Calculated properties

Calculations on W substituting for Ga (W_Ga) in cubic ordered Ga0.25Al0.75P (space group P-43m, #215) (atomically ordered alloy) with DFT-HSE06 yield a closest tungsten–phosphorus distance, charge state +1 of 2.37 Å, a Δr(W) from the lattice site, q = +1 of 0.01 Å, a closest tungsten–phosphorus distance, charge state 0 of 2.36 Å, a Δr(W) from the lattice site, q = 0 of 0.00 Å, a closest tungsten–phosphorus distance, charge state -1 of 2.43 Å and a Δr(W) from the lattice site, q = -1 of 0.01 Å.